First-principles data

InGaZnO$_{4}$ (amorphous), Ga atom (neighbours O at 1.82, 1.83 and 1.84 Å; H at 1.60 Å; nearest metal Ga at 2.84 Å; 1.6 Å from the defect) at an O vacancy holding one H (charge -1; as H on metal; the missing O was bonded to 1 Ga and 2 Zn; nearest metals Zn at 1.9 Å, Ga at 2.0 Å, Zn at 2.1 Å, Ga at 2.6 Å and Zn at 2.9 Å) by LAK on r2SCAN geometries (remark: such values missed their lab check; a learned potential made the glass; metals trap two of the electrons, and in HSE06 such forms are almost never as stable as charge +1; includes a lasting rearrangement of the glass) => nuclear quadrupole coupling constant C_Q of ⁷¹Ga -7.9 MHz, EFG asymmetry parameter η 0.43